Li2Cl3 in R-3c | revPBE (remark: doubtful: it includes the strain energy of another functional's geometry) | enthalpy of formation -1.2 eV atom⁻¹
Al1 Ga1 Mn2 Sn2 in No. 99, magnetic ordering: ferromagnetic | LAK (remark: doubtful: it includes the strain energy of another functional's geometry) | enthalpy of formation 0.1 eV atom⁻¹
B-tantala | GGA-PBE | enthalpy of formation -2.8 eV atom⁻¹; vs experimental value: Ta2O5 (phase not stated): formation enthalpy -489 kcal/mol (298 K)
C4 Hf3 N1 Zr2 in No. 160 | GGA-PBE (remark: doubtful: it includes the strain energy of another functional's geometry) | enthalpy of formation -1.2 eV atom⁻¹
ordered Ni2In0.5Ga0.5 in No. 187 | GGA-PBE (remark: doubtful: it includes the strain energy of another functional's geometry) | enthalpy of formation -0.1 eV atom⁻¹
ordered SnS0.5Se0.5 in No. 38 | r2SCAN+rVV10 | enthalpy of formation -0.5 eV atom⁻¹
bismuth nickelate in No. 161, magnetic ordering: ferromagnetic | RPBE (remark: doubtful) | enthalpy of formation -0.8 eV atom⁻¹
Re1 S2 Se2 W1 in No. 187 | PBE+D3(BJ) | enthalpy of formation -0.5 eV atom⁻¹
B7 N8 Sc1 in No. 187 | PET-OMAD-S (machine-learned potential) (remark: doubtful: it includes the strain energy of another functional's geometry) | enthalpy of formation -0.4 eV atom⁻¹
C3 Hf1 Nb1 W1 in No. 156 | GGA-PBEsol | enthalpy of formation -0.5 eV atom⁻¹
Fe3CoPtNi in P4mm | DFT-LDA | enthalpy of formation 0.1 eV atom⁻¹
As3 In8 P2 Sb3 in No. 156 | MACE-MPA-0 (machine-learned potential) | enthalpy of formation -0.2 eV atom⁻¹
Ti4HCl in P2/m | revPBE | enthalpy of formation -0.2 eV atom⁻¹
Bi1 Ca3 O8 P1 in No. 160 | LAK (remark: doubtful: it includes the strain energy of another functional's geometry) | enthalpy of formation -2.4 eV atom⁻¹
As2 Bi2 Zn4 Zr1 in No. 123 | MACE-MPA-0 (machine-learned potential) | enthalpy of formation -0.1 eV atom⁻¹
MnCoPt3Fe3 in P-4m2 | GGA-PBE | enthalpy of formation -0.2 eV atom⁻¹